With rev-vdW-DF2, we obtain for the band of the antisymmetric Zr-O stretch of OH bonded to In and Zr (mixed with the bend of OH bonded to In and Zr; one mode per cell) at the reacting site after the step O-ZrCl3* + H2O → O-ZrCl2(OH)* + HCl (earlier: ZrCl4 binds at O-H and loses Cl as HCl) on amorphous InGaZnO4 with a surface OH density of 6.9 nm⁻² (simulation cell of 1.2 nm²) (remark: one small patch, and a learned potential made the glass; other bonds also changed, which the equation doesn't show; the product may have lower forms) a mean bond length ⟨r⟩ of the stretching bonds of 2.131 Å.
Calculations on polar o-Hf0.5Zr0.5O2 with 6.25% of the cations replaced by Mg and 3.12% of the O sites left vacant as compensation (epitaxially strained to the (111) plane of the polar phase at -2% biaxial strain, in its own lowest-energy orientation, single Hf15Zr15Mg2O62 SQS) with DFT (PBEsol) (remark: not checked against measurements) yield an energy relative to the polar o-phase (Pca2_1) film of 0.0 meV per formula unit.
Calculations on an O atom (bonded to 2 In and 1 Ga; 3.10 Å from the defect) at an O vacancy holding one H (charge +1; as H on metal; the missing O was bonded to 4 In; nearest metals In at 2.0 Å, In at 2.0 Å, In at 2.3 Å, In at 3.6 Å and In at 3.6 Å) in amorphous phase of In-Ga-Zn-O with 5:1:3 cation stoichiometry with LAK on r2SCAN geometries (remark: such values missed their lab check; a learned potential made the glass) yield a ¹⁷O QCC (C_Q) of 5.31 MHz.
With ωB97M-V//ωB97X-D3(BJ), we obtain for the gas-phase oxidative addition Rh(MeCp) + CH3OH → RhH(CH3O)(MeCp) (remark: this method missed its lab check on transition metals' reaction enthalpies) a ΔH_rxn at 298 K of -97.9 kJ/mol, a Gibbs free energy change for the reaction at 100 °C and 1 bar of -32.4 kJ/mol, a Gibbs free energy change for the reaction at 200 °C and 1 bar of -14.1 kJ/mol, a Gibbs free energy change for the reaction at 300 °C and 1 bar of 4.1 kJ/mol and a Gibbs free energy change for the reaction at 400 °C and 1 bar of 22.2 kJ/mol.
Calculations on N on O's site next to interstitial H in HfO2 (Pca21) (charge +1, spin 1/2, on the O site with 3 Hf at a mean 2.10 Å, about C1 symmetry, nucleus: N with 1 H at 1.02 Å and 3 Hf at 2.13 to 2.49 Å, part of the defect and with the most spin) with r2SCAN on HSE06 geometries (remark: this charge is never the stable one; the electron may be partly the host's own; in a test radical the isotropic part was over 25% off the all-electron value) yield a ¹⁴N isotropic hyperfine coupling constant of 36.4 MHz and a ¹⁴N anisotropic hyperfine constant b (A∥ = a + 2b) of 31.8 MHz.
With r2SCAN meta-GGA, we obtain for ZrO2 (P21/c, monoclinic) (baddeleyite-type, a < b < c setting, β = 99°, relaxed (pure) shear on the (110)[00-1] slip system) a separation of the zirconium–oxygen neighbours most extended by the load when sheared to 11% strain of 2.533 Å, a separation of the zirconium–oxygen neighbours most extended by the load when sheared to 11.4% strain of 2.566 Å, a separation of the zirconium–oxygen neighbours most extended by the load when sheared to 11.8% strain of 2.610 Å and a separation of the zirconium–oxygen neighbours most extended by the load when sheared to 12.2% strain of 2.703 Å.
Calculations on Mo(N(CH3)2)3 adsorbed on Si-terminated tetragonal MoSi2(112) precovered with 1.2 N(CH3)2 per nm² (A = 1.65 nm²) with rev-vdW-DF2 (remark: this method missed its lab check on clean surfaces) yield a formation energy relative to Mo(s), CH4(g), NH3(g) and H2(g) of 2.92 eV and a change in adsorption energy relative to the clean surface (positive = weaker binding) of -0.09 eV.
Calculations on an In atom (bonded to 6 O; 3.44 Å from the defect) at an O vacancy holding one H (charge +1; as H on metal; the missing O was bonded to 4 In; nearest metals In at 2.0 Å, In at 2.2 Å, In at 2.3 Å, In at 2.6 Å and In at 3.6 Å) in amorphous In-Ga-O with In:Ga = 2:1 with r2SCAN meta-GGA (remark: such values missed their lab check, which had only other elements; a learned potential made the glass) yield a QCC C_Q for In-115 of -185 MHz and an EFG asymmetry parameter η of 0.23.